Simulation summary

| compound | symmetry | functional | remark | alloy formation energy referenced to the Fm-3m phases of aluminum and indium [meV per atom] |
|---|---|---|---|---|
| AlIn | #123 | DFT-PBE | doubtful: the cell and its end members may not have kept one structure | 175.4 |
| Al3In | #221 | DFT-PBEsol | doubtful: it includes the strain energy of another functional's geometry | 135.1 |